{"compound": "tetragonal PbTiO2S", "space_group": "No. 99", "method": "GGA-PBE", "remark": "doubtful", "electron effective mass [m0]": 0.89}
{"compound": "Ba3Ti2ZrO9", "space_group": "Cmmm", "method": "WC", "electron effective mass [m0]": 0.58}
{"compound": "tetragonal Y2ScInN4", "space_group": "No. 119", "system": "+3% biaxial strain parallel to (001)", "method": "GGA-PBE", "electron effective mass [m0]": 0.35}
{"compound": "orthorhombic InCrO3", "space_group": "No. 33", "system": "+2.4% equibiaxial strain in (100), other strain components zero", "method": "GGA-PBE", "electron effective mass [m0]": 0.34}